crystal  symmetry  case  method  remark  formation energy from the elements [eV per atom]
Re2S2SeTe  P3m1  -  rev-vdW-DF2  -  -0.2
MoIr2Ga  P4/mmm  -  LAK  doubtful: it includes the strain energy of another functional's geometry  -0.4
Y3ZrIr4  P4/mmm  -  DFT (PBEsol)  -  -0.8
KNaIn2As2  Cm  1:1 superlattice  DFT (LDA)  doubtful: it includes the strain energy of another functional's geometry  -0.4
Y4N  C2/c  -  DFT (PBEsol)  -  -0.5
CsRbAg2Cd2Se4  P-4m2  2 + 2 superlattice  DFT (r2SCAN)  -  -0.8
VSb  P6/mmm  -  DFT (PBEsol)  -  -0.2
CeAuGe  P63mc  -  TM  doubtful: it includes the strain energy of another functional's geometry  -0.8
Cr2B (dichromium boride)  I4/mcm  -  RPA@r2SCAN  -  -0.4
Nb2S3  P2_1/m  -  PET-MAD-S 1.6 (machine-learned potential)  -  -1.3
LaKF4  P4/mmm  -  DFT (LDA)  -  -3.9
Cu3Ni3Li2  R-3m  1 + 1 superlattice  RPA@PBEsol  doubtful: it includes the strain energy of another functional's geometry  0.0